DFT results

Compound	Space group	Functional	Remark	Magnetic moment [μB per atom]
Sr2Mo2O5	Cmcm, no. 63	r²SCAN	-	0.00
ScZn2Ge3	Pmm2, no. 25	r²SCAN	-	0.00
Cs26Al2P6Te7	P-3, no. 147	SCAN	-	0.00
CoScZrO5	Cc, no. 9	r2SCAN+U	-	0.00
ZrCoRh2	P4/mmm, no. 123	r²SCAN	-	0.60
SiS3	P2_1/c, no. 14	r2SCAN+rVV10	-	0.00
CuC	P6/mmm, no. 191	r2SCAN+rVV10	-	0.00
BaCo4N2	P-1	r²SCAN	the magnetic order is undecided	1.02
PdRu2O4	Ima2, no. 46	r²SCAN	the magnetic order is undecided	0.00
SnW2Se6	P-1, no. 2	r2SCAN+rVV10	-	0.00
CO	P2_13, no. 198	r2SCAN+rVV10	-	0.00
ordered Zr0.75Ti0.25N	R-3m, no. 166	r²SCAN	-	0.00